DFT results

| Compound | Symmetry | System | Method | Remark | Result |
|---|---|---|---|---|---|
| ordered Cd0.5Zn0.5Rh | Fm-3m | - | DFT-PBEsol | - | D(E) averaged from about 0.2 eV below to about 0.2 eV above E_F 0.874 states/eV per atom; isotropic shear modulus μ (Hill approximation) 57.11 GPa; polycrystalline Young's modulus (Hill) 154.8 GPa; elastic stiffness coefficient c11 217.1 GPa; elastic stiffness coefficient c12 158.6 GPa; elastic stiffness coefficient c44 89.19 GPa |
| V2PtS4Se2 | P3m1 | on the lattice of Sn2PtS4Se2 | r2SCAN+D3(BJ) | - | D(E) averaged from about 0.2 eV below to about 0.2 eV above E_F 0.539 states/eV per atom; spin polarization near the Fermi level 80.11 %; maximum atom-resolved spin moment 1.495 μB |
| IrOI2 | Immm | - | DFT (LDA) | - | D(E) averaged from about 0.2 eV below to about 0.2 eV above E_F 0.619 states/eV per atom; avg. Fermi velocity v_F 5.030 10⁵ m/s |
| Cr4Ru | I4/m | - | MS-PBEl | - | D(E) averaged from about 0.2 eV below to about 0.2 eV above E_F 1.069 states/eV per atom |
| Sr6AlFeO2 | Fm-3m | - | DFT-r2SCAN | doubtful: the run may have ended in a false, metastable or unconverged electronic or spin state | D(E) averaged from about 0.2 eV below to about 0.2 eV above E_F 1.002 states/eV per atom; spin polarization near the Fermi level -89.02 % |
| MnPd2PtO6 | Cmmm | under biaxial strain of +1.5% in the (001) plane, other dimensions fixed | DFT-PBEsol | - | D(E) averaged from about 0.2 eV below to about 0.2 eV above E_F 0.430 states/eV per atom; spin polarization near the Fermi level -42.09 %; maximum atom-resolved spin moment 3.377 μB |
| TiNb2 | Fd-3m | - | HISS | - | D(E) averaged from about 0.2 eV below to about 0.2 eV above E_F 1.619 states/eV per atom |
| Co2Si2Ge | P-3m1 | - | TM | - | D(E) averaged from about 0.2 eV below to about 0.2 eV above E_F 0.342 states/eV per atom |
| TiFeCoGa | F-43m | - | WC | - | D(E) averaged from about 0.2 eV below to about 0.2 eV above E_F 0.197 states/eV per atom; avg. Fermi velocity v_F 2.286 10⁵ m/s |
| La2Ag2O5 | C2/m | -4.5% biaxial strain in the (100) plane | DFT (LDA) | - | D(E) averaged from about 0.2 eV below to about 0.2 eV above E_F 0.300 states/eV per atom |
| NiAuAgIn | I-4m2 | - | HISS | - | D(E) averaged from about 0.2 eV below to about 0.2 eV above E_F 0.339 states/eV per atom; avg. Fermi velocity v_F 10.08 10⁵ m/s |
| Sc2Zn | I4/mmm | - | OFR2 | - | D(E) averaged from about 0.2 eV below to about 0.2 eV above E_F 1.318 states/eV per atom; avg. Fermi velocity v_F 1.970 10⁵ m/s |
| HfTi2N | Cmmm | - | DFT-HSE06 | - | D(E) averaged from about 0.2 eV below to about 0.2 eV above E_F 0.272 states/eV per atom; avg. Fermi velocity v_F 5.567 10⁵ m/s |
| Hf2MoPt | Fm-3m | - | DFT-PBEsol | - | D(E) averaged from about 0.2 eV below to about 0.2 eV above E_F 0.351 states/eV per atom; avg. Fermi velocity v_F 4.491 10⁵ m/s; direction-averaged Drude plasma frequency 3.693 eV; directionally averaged resistivity–mean free path product 18.77 10⁻¹⁶ Ω m² |
| TiAgZnAl | Pmmm | - | MS-B86bl | - | D(E) averaged from about 0.2 eV below to about 0.2 eV above E_F 0.651 states/eV per atom; avg. Fermi velocity v_F 4.099 10⁵ m/s |
| V5Ni | P2/m | +0.5% biaxial strain in the (001) plane | r2SCAN+rVV10 | - | D(E) averaged from about 0.2 eV below to about 0.2 eV above E_F 1.178 states/eV per atom; strain energy E_s 0.576 meV atom⁻¹; direction-averaged in-plane stress σ_ip (positive for tension) 1.260 GPa |